Calculated properties

## HgCd5S3Se3 (Cm), indium atom occupying a cadmium lattice site (InCd) (site 1 of 5), on 1 of 15 sublattice sites
SCAN results
remark: doubtful: it includes the strain energy of another functional's geometry
ΔE_sub: 0.67 eV